Simulation summary

According to r2SCAN, Hf4Ir3Zn [I4/mmm] has an electronic DOS in a window of about ±0.4 eV centered on the Fermi energy of 0.505 states/eV per atom.

According to SG4, a neutral Cu-on-Ti antisite in Ti2CoCuAl4 [R-3m] (32-atom cell) has an electronic DOS in a window of about ±0.4 eV centered on the Fermi energy of 0.712 states/eV per atom.